Calculated properties

At the PBEsol+SOC level, the (0001) Ni3Sn-type Pt3U surface (7.4 Å film) shows an E_vac − EF of 4.48 eV.
At the DFT (r2SCAN) level, the (100) Ir2LaB2C surface (I4/mmm) (3.8 Å film) shows an E_vac − EF of 4.12 eV.
At the DFT (PBEsol) level, the (010) VLaOSe2 surface (C2/m) (3.9 Å film) shows an E_vac − EF of 4.53 eV.
According to DFT (r2SCAN), the (11-20) GaCuU surface (P6_3/mmc) (4.6 Å film) has an E_vac − EF of 3.84 eV.
At the DFT (r2SCAN) level, a (100)-cut slab of Au7Pd5 (about 13 Å thick ({10-12} on the underlying hexagonal axes), with Ni for the outermost Au) (remark: doubtful) shows an E_vac − EF of 4.99 eV.
At the DFT-LDA level, a (010)-cut slab of Cu5Pd6Ta (about 12 Å thick ({110} on the underlying tetragonal axes)) shows an E_vac − EF of 4.88 eV.
At the N12 level, the (100) AlZn2Mg2 surface (P4/mbm) (9.9 Å film) shows an E_vac − EF of 3.36 eV.
At the r²SCAN+D4 level, the (11-20) AlCu3 surface (P3m1) (4.0 Å film) shows an E_vac − EF of 4.60 eV.
At the DFT (PBEsol) level, the (100) Au6HfMg5 surface (C2/m) (13.9 Å film) shows an E_vac − EF of 4.14 eV.
According to hybrid DFT (HSE06), the (11-20) Pt2SrSi surface (P6_222) (10.3 Å film) has an E_vac − EF of 3.69 eV.
According to HSE03, the (110) ZnNbSc2 surface (P4/mmm) (6.5 Å film) has an E_vac − EF of 3.54 eV.
According to DFT (PBEsol), a (010)-cut slab of Zn5Ni2La (about 7 Å thick (on the ordered crystal's own axes), with Hg for the outermost Zn) has an E_vac − EF of 4.05 eV.
At the DFT (PBEsol) level, the (10-10) surface of Ca3MnGa3Ge2 (P-62m) (6.0 Å film) shows an E_vac − EF of 3.27 eV.
At the r²SCAN+rVV10 level, the (001) lacunar spinel GaV4S8 surface (F-43m) (9.5 Å film) shows an E_vac − EF of 5.26 eV.
According to DFT (PBEsol), a (10-11)-cut slab of Co6V7 (about 8 Å thick, with Fe for the outermost Co) (remark: doubtful: the cells may differ in a second way, such as a distortion that only some of them made, so their differences needn't come from the stated change) has an E_vac − EF of 4.39 eV.
According to DFT (PBEsol), the (11-20) CrNaSe2 surface (R3m) (5.6 Å film) has an E_vac − EF of 4.09 eV.